Calculations on AgAuB₂O₄ (space group C2) with PBEsol+D3(BJ) (remark: doubtful: it includes the strain energy of another functional's geometry) yield an energy of formation of -1.37 eV per atom.

Calculations on a sheet of ZrSnS2Se2 (space group C2/m) (1 layer) with r²SCAN-L (remark: doubtful: it includes the strain energy of another functional's geometry) yield an energy of formation of -0.98 eV per atom.

With DFT-PBEsol, we obtain for BaSr2Ca4 (space group P3m1) an energy of formation of 0.03 eV per atom.

Calculations on Ta3TiRu2Rh2Co4Al4 (space group Fmm2) with DFT-PBEsol yield an energy of formation of -0.60 eV per atom.

With optPBE-vdW, we obtain for In3AlAs4 (space group P3m1) (remark: doubtful: it includes the strain energy of another functional's geometry) an energy of formation of -0.26 eV per atom.

With DFT-r2SCAN, we obtain for orthorhombic Bi2Se3 (space group Pnma) an energy of formation of -0.41 eV per atom. Experimentally, Bi2Se3 (R-3m) has a formation enthalpy of -33.9 kcal/mol (298 K, vapour pressure).

With DFT-PBEsol, we obtain for BaMg₂P₂O₈ (space group P3̄) an energy of formation of -2.77 eV per atom.

With rMS-RPBEl, we obtain for K₂N₂F (space group C2/m) (remark: doubtful: it includes the strain energy of another functional's geometry) an energy of formation of -0.95 eV per atom.

With rev-vdW-DF2, we obtain for Sr₃ZnIn (space group Cmcm) (remark: doubtful: it includes the strain energy of another functional's geometry) an energy of formation of -0.29 eV per atom.

Calculations on CaPd₃Au₂ (space group R3̄m) with DFT-PBEsol yield an energy of formation of -0.36 eV per atom.

Calculations on Mo3TeSSe4 (space group Cm) with rev-vdW-DF2 yield an energy of formation of -0.66 eV per atom.

Calculations on BaSb₂O₄ (space group C2/m) with rev-vdW-DF2 yield an energy of formation of -2.01 eV per atom.

With r²SCAN+rVV10, we obtain for CdMn₂Br₆ (space group P3̄1m) an energy of formation of -1.38 eV per atom.

Calculations on Pt₃Cu₄ (space group R3m) with r²SCAN+D3(BJ) (remark: doubtful: it includes the strain energy of another functional's geometry) yield an energy of formation of -0.08 eV per atom.

Calculations on Mo₄As₅P (space group Cm) with PET-MAD-S 1.6 (machine-learned potential) yield an energy of formation of -0.29 eV per atom.

Calculations on MoAl3Cu2 (space group Imm2) with DFT-HSE06 yield an energy of formation of -0.22 eV per atom.

Calculations on Sc₃Au₂Al₄ (space group C2/m) with DFT-r2SCAN yield an energy of formation of -0.70 eV per atom.

With r²SCAN+D3(BJ), we obtain for PtSeS (space group P2/m) an energy of formation of -0.47 eV per atom.

Calculations on ZrTi₂Re₈Al (space group P3m1) with DFT-r2SCAN yield an energy of formation of -0.25 eV per atom.

Calculations on Pd2AuIn2 (space group P4/mbm) with DFT-r2SCAN yield an energy of formation of -0.43 eV per atom.

Calculations on HgGa₂Se₂ (space group C2/m) with DFT-PBEsol yield an energy of formation of -0.39 eV per atom.

Calculations on CaY₂Zn₂ (space group P4/mbm) with DFT (LDA) (remark: doubtful: it includes the strain energy of another functional's geometry) yield an energy of formation of -0.19 eV per atom.

With DFT-PBEsol, we obtain for RuRhZnSn (space group F4̄3m) an energy of formation of -0.31 eV per atom.

Calculations on Sc₅GeTe₄ (space group I4/m) with BEEF-vdW (remark: doubtful: it includes the strain energy of another functional's geometry) yield an energy of formation of -1.06 eV per atom.